Computed values

SiO₂ on (110) silicon, Si atom (bonded to 4 Si at 2.36 to 2.52 Å; 3.5 Å from the defect's centre; 8.5 Å into the Si from the interface) at a Si vacancy (charge 0; 6.7 Å into the Si from the interface) in a stack by PBEsol ΔSCF on HSE06 geometries (remark: atoms' shifts narrowly missed their lab check; one small model of the interface; the frozen core made Si's shifts 12% too large in test molecules) -> core-level Si 2p binding-energy shift (relative to the mean line inside the Si without the defect) 0.12 eV, initial-state part of the Si 2p shift (relative to the mean line inside the Si without the defect) 0.26 eV, final-state (screening) part of the Si 2p shift (relative to the mean line inside the Si without the defect) -0.14 eV
alpha-quartz O₂Si, V_Si center, charge -4, atom: Si with 4 O at 1.54 to 1.67 Å, 3.0 Å from the defect by PBEsol ΔSCF on r2SCAN geometries (remark: such values missed their lab check; an unsure alignment; the frozen core may make Si's shifts 10 to 20% too large) -> core-level Si 2p binding-energy shift (relative to the perfect crystal) -4.24 eV
nitrided SiO₂ film on the polar 4H-SiC surfaces, Si atom (bonded to 4 O at 1.59 to 1.65 Å; 1.7 Å into the amorphous SiO2 from the interface at the C face (000-1) of 4H-SiC) in a stack by PBEsol ΔSCF on HSE06 geometries (remark: atoms' shifts narrowly missed their lab check; one small model of the interface; the frozen core made Si's shifts 12% too large in test molecules; includes this model's interface dipole) -> core-level Si 2p binding-energy shift (relative to the mean line inside the 4H-SiC) 2.31 eV, initial-state part of the Si 2p shift (relative to the mean line inside the 4H-SiC) 1.09 eV, final-state (screening) part of the Si 2p shift (relative to the mean line inside the 4H-SiC) 1.22 eV
SiO₂/Si₀.₇₅Ge₀.₂₅(001) stack with the Si₀.₇₅Ge₀.₂₅ coherently strained to silicon, Si atom (bonded to 1 O at 1.67 Å and 2 Si at 2.39 to 2.40 Å; 1.4 Å from the defect's centre; 0.6 Å into the Si0.75Ge0.25 from the interface) at an O vacancy (charge 0; 0.2 Å into the Si0.75Ge0.25 from the interface) in a stack by PBEsol ΔSCF on HSE06 geometries (remark: atoms' shifts narrowly missed their lab check; one small model of the interface; the alloy is an ordered stand-in; the frozen core made Si's shifts 12% too large in test molecules) -> core-level Si 2p binding-energy shift (relative to the same atom without the defect) -0.64 eV, initial-state part of the Si 2p shift (relative to the same atom without the defect) -0.09 eV, final-state (screening) part of the Si 2p shift (relative to the same atom without the defect) -0.55 eV
amorphous SiO₂ with an orthorhombic HfO₂(100) overlayer, Si atom (bonded to 5 O at 1.66 to 1.82 Å; bonded to the added O; 3.4 Å into the amorphous SiO2 from the interface) at interstitial O (charge -2; 4.1 Å into the amorphous SiO2 from the interface) in a stack by r2SCAN ΔSCF on HSE06 geometries (remark: atoms' shifts narrowly missed their lab check; one small model of the interface; atoms move off their sites; the frozen core made Si's shifts 12% too large in test molecules; not converged with the cell's size) -> core-level Si 2p binding-energy shift (relative to the same atom without the defect) -1.64 eV
beta-N₄Si₃, C_N-V_N, charge 0, on the N site with 3 Si at 1.73 Å and the N site with 3 Si at 1.73 to 1.74 Å, atom: Si with 1 C at 1.68 Å and 2 N at 1.70 Å, 1.7 Å from the defect by HSE06 ΔSCF on r2SCAN geometries (remark: such values missed their lab check; the frozen core may make Si's shifts 10 to 20% too large) -> core-level Si 2p binding-energy shift (relative to the perfect crystal) -0.50 eV
Si, Bi_Si-Sn_Si, charge +1, atom: Si with 3 Si at 2.33 to 2.34 Å and 1 Bi at 2.61 Å, 2.6 Å from the defect by PBEsol ΔSCF on r2SCAN geometries (remark: such values missed their lab check; one k-point can split like atoms by about 0.3 eV; the frozen core may make Si's shifts 10 to 20% too large) -> core-level Si 2p binding-energy shift (relative to the perfect crystal) 0.45 eV
Si₄O₅N₂ on (001) silicon, Si atom (bonded to 2 O at 1.59 to 1.63 Å and 2 N at 1.72 to 1.78 Å; 2.5 Å from the defect's centre; 1.5 Å into the amorphous Si4O5N2 from the interface) at a Si dangling bond (backed by two N and one O) (charge +1; 1.4 Å into the amorphous Si4O5N2 from the interface) in a stack by r2SCAN ΔSCF on HSE06 geometries (remark: atoms' shifts narrowly missed their lab check; one small model of the interface; the frozen core made Si's shifts 12% too large in test molecules; includes this model's interface dipole) -> core-level Si 2p binding-energy shift (relative to the mean line inside the Si without the defect) 4.27 eV